Calculations on Pb2Al2S3 (P-3m1) with r2SCAN meta-GGA yield a ΔH_f of -0.84 eV atom⁻¹.
With r2SCAN+rVV10, we obtain for the (10-1) surface of PdPtF8 (C2) a surface energy per unit area of 0.71 J m-2.
Calculations on Li12Cu10Te11 (C2, No. 5) with DD-r2SCANH with spin-orbit coupling yield an excess of the smallest direct bandgap over the fundamental bandgap at the DD-r2SCANH level of 0.19 eV.
With HSE06 hybrid DFT, we obtain for GaAsO4 (gallium arsenate) (Cmcm, No. 63) a ΔH_f of -1.52 eV atom⁻¹. As measured, GaAsO4 (P3121) has a formation enthalpy of -240.6 kcal/mol, or -1.739 eV/atom (298 K).
Calculations on BaCu5Si3 (Cmcm, No. 63) with r2SCAN meta-GGA yield an atomic volume of 16.0 A^3/atom.
Calculations on TiSi6(BH4)4F24 (C2) with r2SCAN meta-GGA yield a density of 1.79 g/cm^3, an energy relative to competing phases of 24 meV atom⁻¹ and a cohesive energy of 4.29 eV atom⁻¹.
Calculations on Ba3TiO5 (P4/ncc) with HSE06 hybrid DFT yield a theoretical E_gap of 4.34 eV.
With r2SCAN meta-GGA, we obtain for Ti3WSi4As4 (P4mm, No. 99) a net magnetic moment μ of 0.00 Bohr magnetons per atom.
With r2SCAN+U, we obtain for Ni6Sc2O9 (P-31m) a K_0 of 178 GPa.
Calculations on Ca5Zn3Ge4O16 (P-1, No. 2) with r2SCAN meta-GGA yield a K_0 of 105 GPa.
Calculations on a (311) slab of LuHf2Pt3SnGeBi (C2221, No. 20) with r2SCAN meta-GGA (remark: may be polar) yield a surface energy per unit area of 1.56 J m-2.
With r2SCAN meta-GGA, we obtain for Nb2InN (P-3m1, No. 164) a ΔH_f of -0.62 eV atom⁻¹.